DFT-PBEsol gives a (110)-oriented surface of FeNi2Zn (space group #47) (4.1 Å film) a WF of 4.79 eV. DFT-PBEsol gives a (100)-oriented surface of LaScGe (space group #139) (6.5 Å film) a WF of 3.26 eV. DFT-PBEsol gives a (100)-oriented surface of W2MoGe2Si4 (space group #42) (9.2 Å film) a WF of 4.42 eV. rVV10 predicts that a two-dimensional structure of vulcanite CuTe (space group #59) (2 layers) (remark: doubtful) has a WF of 4.72 eV.